| Compound | Symmetry | System | Functional | Remark | Quadrupole coupling eQVzz/h of ⁶⁹Ga [MHz] | Field-gradient asymmetry η | Net spin on the atom (in its Voronoi cell) [electrons] | Net s spin on the atom (in its PAW sphere) [electrons] | Net p spin on the atom (in its PAW sphere) [electrons] | Net d spin on the atom (in its PAW sphere) [electrons] |
|---|---|---|---|---|---|---|---|---|---|---|
| wurtzite GaN | P63mc | interstitial Ti, charge +1, spin 3/2, about C3v symmetry, nucleus: Ga with 4 N at 1.92 to 2.04 Å and 1 Ti at 2.56 Å, 2.56 Å from the atom with the most spin, mean of 3 alike | HSE06 | the ground state is unsure | 22.8 | 0.65 | 0.058 | -0.003 | 0.009 | 0.017 |